Simulation summary

Formula; System; Method; Remark; Result
amorphous oxide with a metal composition of In:Ga:Zn = 2:1:2; "In atom (with a share of the trapped electrons; neighbours O at 2.14, 2.15, 2.20 and 2.34 Å; nearest metal Ga at 2.69 Å; 1.87 Å from the defect) at an O vacancy with one H 3.2 Å away (charge -1; as H on metal; the missing O was bonded to 1 In, 1 Ga and 2 Zn; the metals nearest to the vacant site are Ga at 1.5 Å, In at 1.9 Å, Zn at 2.2 Å, In at 3.0 Å and In at 3.6 Å)"; HSE06 ΔSCF on r2SCAN geometries; "not checked against measurements; a learned potential made the glass; metals trap two of the electrons, and in HSE06 such forms are almost never as stable as charge +1; without the cell's charged background, about 0.2 eV higher per unit of positive charge"; core-level In 3d binding-energy shift (relative to its element's mean in the defect-free film) -0.23 eV
sapphire (alumina); complex formed by a substitutional carbon impurity at the oxygen site and a substitutional hafnium impurity at the aluminum site (CO–HfAl), charge 0, spin 1/2, about C1 symmetry, nucleus: O with 4 Al at 1.87 to 1.94 Å, 2.83 Å from the atom with the most spin; DD-PBE0 on HSE06 geometries; -; "isotropic ¹⁷O hyperfine coupling a -5.77 MHz; axial ¹⁷O hyperfine coupling b (A∥ = a + 2b) -2.02 MHz; net spin on the atom (in its Voronoi cell) 0.011 electrons"